First-principles data

TiHfSr$_{2}$O$_{6}$ (Amm2, No. 38), Amm2 starting geometry
functional: SevenNet-0 (machine-learned potential)
bulk modulus: 131 GPa